Mg2HfGeO6 in R3 by SCAN => cell volume per atom 10.4 Å^3/atom
CsSrCaO6I in R3 by r2SCAN meta-GGA => bulk modulus K 72 GPa
Zn2SSe in Cm, P_S (site 1 of 3), 1-in-9 replacement by DFT (PBEsol) => substitution energy E_sub 2.22 eV
Cs2BaSn2S4 in C2/m, neutral V_S (6-fold site), supercell size: 27 atoms, reference: pure elements by DFT (PBEsol) => formation enthalpy 2.19 eV
Zn2TiSnO6 in R3 by r2SCAN meta-GGA => ZnTiO3–ZnSnO3 mixing energy (R3c endmembers as reference) 12.47 meV/atom
FeCo2PdN in P2/m by DFT-LDA => density of states N(E) averaged over approximately EF ± 0.4 eV 1.079 states/eV per atom, near-EF spin polarization -45.75 %, largest local magnetic moment (spin contribution) 2.505 Bohr magnetons
Cd3AlGa2As3Se3 in Cm by r2SCAN meta-GGA => density 5.242 g cm⁻³, avg. NN distance rNN 2.495 Å, a-axis lattice constant 7.132 Å, cell length b 12.35 Å, lattice parameter c 7.338 Å, lattice angle β of the conventional cell 108.9 °
bis(hydrazine)manganese(II) chloride in C2/m, neutral V_Cl, simulation box of 45 atoms by RS-DDH => calculated largest spacing between adjacent energy levels near the Fermi level 3.166 eV, calculated HOMO-LUMO gap 2.068 eV, net spin magnetization integrated over the cell 14 Bohr magnetons, largest local magnetic moment (spin contribution) 4.591 Bohr magnetons